[RPA@r²SCAN] AgLiO [No. 65] (remark: doubtful: the cell and its end members may not have kept one structure): alloy formation enthalpy from the P42/mnm parent compounds Li₂O and Ag₂O = -4.611 meV atom⁻¹